NaTaCl6 bilayer
functional: r2SCAN+rVV10
remark: this method failed a lab check: normal stiffness
normal stiffness: 31.4 GPa/nm

a-HfO2 with a crystalline Zr3HfC4 metal gate
functional: r2SCAN with HSE06 band edges
remark: a learned potential made the glass; doubtful
Schottky barrier to the valence band: 3.373 eV

tetragonal Mn2Au(001) contact on rhombohedral AgInO2(01-12)
functional: r2SCAN+rVV10 with HSE06 band edges
remark: this method failed a lab check: a barrier's change between two metals on one substrate
Schottky barrier to the conduction band: -0.06 eV
Schottky barrier to the valence band: 1.67 eV

interface of In0.0625Ga0.9375As0.75P0.25 with GaAsP (P content 6.25%), strained to GaAs (001)
functional: HSE06 with spin–orbit coupling
CBO (second layer − the first layer): -0.017 eV
VBO (first layer − the second layer): -0.059 eV
theoretical energy gap of the first layer: 1.430 eV
theoretical energy gap of the second layer: 1.354 eV

CuAu(101)/B-ended W2B(001) interface
functional: r2SCAN+rVV10
interfacial work of separation: 3.06 J/m²
interfacial work of adhesion (bounded above by 2γ of the metal): 2.81 J/m²
Young–Dupré contact angle: 0 °
interlayer distance at the interface: 1.63 Å

YIn on ZnO(0001)
functional: r²SCAN
specific interface energy γ_i: -4.86 J/m²

trigonal TiS2(0001) with a cubic CeO2(111) overlayer
functional: r2SCAN+rVV10
interfacial work of separation: 0.49 J/m²
shortest film–substrate distance: 1.61 Å
interface dipole barrier: -1.66 eV

Cu3Au(111)/LaInO3(100) interface
functional: r2SCAN+rVV10 with HSE06 band edges
Schottky barrier to the conduction band: 1.79 eV